[DFT-HSE06] hexagonal lanthanum(III) oxide [P-3m1, No. 164], Ge–F defect pair (GeLa–FO) (remark: shallow levels aren't counted): maximum stable charge = 2 e, q_min (most negative stable charge) = -4 e
[r²SCAN+rVV10 with HSE06 band edges] CdZnSe2 [Cm, No. 8], In on the Cd site (InCd), Wyckoff 2a (0, 0, 0), at the chemical potential limit that most favors the defect: formation energy with the Fermi level at midgap = -0.23 eV
[r²SCAN with HSE06 band edges] In7GeIrO8 [F-43m, No. 216], Ge-site vacancy (VGe), at the allowed chemical potentials that minimize its formation energy: formation energy (charge -2, Fermi level at VBM) = 6.31 eV, formation energy (charge -4, Fermi level at VBM) = 10.02 eV
[r²SCAN with HSE06 band edges] Na2Ba2UO2S4 [P-1], F on O's site: (+/0) CTL above the VBM = 0.89 eV, (+/0) CTL below the CBM = 1.66 eV